AsNO (space group I2₁2₁2₁), on the lattice of PNO
functional: DFT-r2SCAN
theoretical energy gap: 3.11 eV

L10 CuAu, -2.4% uniaxial strain along [001]
functional: DFT-HSE06
theoretical energy gap: 0.00 eV

tin dioxide (space group P3̄m1)
functional: r²SCAN+D3(BJ)
theoretical lowest direct band-gap energy E_dir: 2.703 eV
experiment: SnO2 (P42/mnm): band gap 3.7 eV (n-type)

NbTa₂C₃ (space group Immm)
functional: DFT-PBEsol
electrical resistivity at 300 K: 16.8 uOhm cm

ZnTi₂La (space group P4mm)
functional: HSE03+SOC
cell volume per atom: 20.9 Å³/atom

AlZr₂Ti (space group I4/mmm), on the lattice of ScZr2Al
functional: DFT-PBEsol
300 K lattice-scattering resistivity in the basal plane: 42.68 uOhm cm
c-axis ρe-ph at 300 K: 102.1 uOhm cm
electron-phonon mass enhancement parameter λ: 0.629
electron mean free path at 300 K: 2.610 nm

BeMg2Zn2Te5 (space group R3m)
functional: PET-OMat-S (machine-learned potential)
lowest optical phonon frequency at Γ (imaginary shown as negative): 27.95 cm^-1

NbMgN₂ (space group R3̄m)
functional: DFT-r2SCAN
electronic density of states near the Fermi level (within about 0.4 eV): 0.336 states/eV per atom

CsNaSeO₄ (space group I4̄)
functional: DFT-HSE06
theoretical energy gap: 5.79 eV

ScY₂ZnC (space group P4/mmm)
functional: DFT-HSE06
bulk modulus: 83 GPa

ordered MgSe₀.₂Te₀.₈ (space group I4̄m2)
functional: TASK
theoretical lowest direct band-gap energy E_dir: 4.241 eV

BaAuNaTeSe (space group P2), -1.6% uniaxial strain along [010]
functional: DFT-r2SCAN
E_strained − E_unstrained: 0.551 meV per atom
uniaxial stress (+ tensile, − compressive): -0.332 GPa